Simulation summary

compound; space group; system; functional; result
tetragonal LiRbCl2(100) surface; P4/nmm, no. 129; slab thickness = 7.1 Å; v2-sregTM; IP 6.4 eV
cubic In3RuBa; Pm-3m, no. 221; neutral In vacancy, 40-atom host supercell; r2SCAN; electronic density of states near the Fermi level (within about 0.4 eV) 0.561 states/eV per atom
tetragonal Y2Sb; I4/mmm, no. 139; -; HISS+SOC; electronic density of states near the Fermi level (within about 0.2 eV) 0.822 states/eV per atom
perovskite gadolinium scandium oxide; -; Er-on-Gd substitution, with 12.5% erbium; PBEsol; "lattice parameter a 5.710 angstrom; b-axis length 7.893 angstrom; cell parameter along the c axis 5.437 angstrom; average nearest-neighbor distance at the 8-coordinate dopant site 2.471 angstrom; lattice volume change on a per-atom basis -0.353 %"